| Compound | Space group | System | Functional | Result |
|---|---|---|---|---|
| CoAlF6 | Fm-3m | - | HSE06 | calculated smallest direct gap 3.88 eV |
| WMo2N3 | P4/mmm | dilute Cu solute | r2SCAN | E_sol(Cu) 1.69 eV; E_sol(Cu) at the solubility limit 1.69 eV; Cu impurity relaxation volume Ω_rel 6.5 Å^3; enthalpy of solution at saturation relative to that from the pure element 0.00 eV |